Computed values

Within DFT (LDA), a sheet of Sn2Se3S (remark: doubtful: the cell and its end members may not have kept one structure) is found to have a ΔE_mix vs. isostructural 2D SnS2 and 2D SnSe2 of 4.429 meV/atom.